Calculated properties

According to r²SCAN+rVV10, RbYbI3 in Pnma has an electron effective mass along b of 0.29 m₀, a m_e* along a of 0.80 m₀ and an electron effective mass along the c axis of 2.7 m₀.